DFT results

| formula | space group | method | result |
|---|---|---|---|
| Zn6Ga12Al | R-3 | r²SCAN | formation enthalpy 0.1 eV/atom |
| Y6BiAs2S3 | C2/m | r²SCAN | average interband dielectric loss factor ε″ over the 800–2500 nm band 9.7 |
| Fe4Ir | I4/m | r²SCAN | interband contribution to ε_2 at 0.5 eV 59; interband contribution to ε_2 at 0.75 eV 50; interband contribution to ε_2 at 1 eV 39; interband contribution to ε_2 at 1.25 eV 35; interband contribution to ε_2 at 1.5 eV 30; interband contribution to ε_2 at 2 eV 21 |
| SbPS | P1 | r²SCAN+rVV10 | pressure derivative of the band gap -176 meV/GPa; calculated volume deformation potential of the band gap a_V 2.69 eV; calculated change in the smallest direct energy gap per unit volumetric strain 4.11 eV; bulk modulus −V(∂P/∂V) 15.3 GPa |
| BaZnGa6 | P4/mmm | r²SCAN | K_0 58 GPa |
| Ti2MnFe | Fm-3m | r²SCAN | atomic volume 14 A^3/atom |
| Na3Fe(AsO4)(BO3) | P21/m | r²SCAN+U | average Bader volume per Na atom 8.7 Å3; average Bader volume per Fe atom 7.9 Å3; average Bader volume per B atom 1.8 Å3; average Bader volume per As atom 7.7 Å3; average Bader volume per O atom 16.5 Å3 |
| Sc2HfN3 | P-3m1 | r²SCAN | luminous transmittance of a 10 nm thick film 95 %; energy width ΔE of the hyperbolic window 0.00 eV; average interband dielectric loss factor ε″ over the 800–2500 nm band 5.3 |
| TlTaOBr2Cl2 | C2 | r²SCAN+rVV10 | effective mass of electrons 0.92 mₑ |
| Sr2Pd3In6 | P-62m | r²SCAN | shear modulus G 21.9 GPa; elastic modulus 58.9 GPa; Poisson's ratio ν 0.34; D_calc 7.17 g/cm^3; bulk modulus −V(∂P/∂V) 61.5 GPa; universal elastic anisotropy index 0.04 |
| HfCoRh4Zn2 | P4/mmm | r²SCAN | shear modulus G 79.0 GPa; elastic modulus 210 GPa; Poisson's ratio ν 0.33; D_calc 11.5 g/cm^3; bulk modulus −V(∂P/∂V) 203 GPa; universal elastic anisotropy index 0.74 |
| Cr2CoB2 | Cmmm | r²SCAN | bare plasma frequency ω_pl 3.62 eV; RMS Fermi velocity 3.22 ×10⁵ m/s; electrical resistivity times electron MFP 13.5 ×10⁻¹⁶ Ω m²; plasma frequency along the direction where it is lowest 2.90 eV; maximum Drude plasma frequency 4.19 eV; resistivity–mean free path product along the best axis 10.3 ×10⁻¹⁶ Ω m² |
| Rb2TeS | Pnma | r²SCAN | r2SCAN band gap before spin-orbit correction 2.16 eV |
| Ba2MgRuO6 | Fm-3m | r²SCAN | Ba 5p electron count per atom (filled states) 5.9; centroid of the occupied Ba 5p PDOS (E_F = 0) -10.82 eV; Ru 4d electron count per atom (filled states) 5.5; centroid of the occupied Ru 4d PDOS (E_F = 0) -4.85 eV; O 2p electron count per atom (filled states) 5.1; centroid of the occupied O 2p PDOS (E_F = 0) -2.64 eV |
| BaSi3 | P63/mmc | r²SCAN | calculated band gap 0.0 eV |
| Ca8NiAu2 | C2/m | r²SCAN | stiffness coefficient c46 5.5 GPa |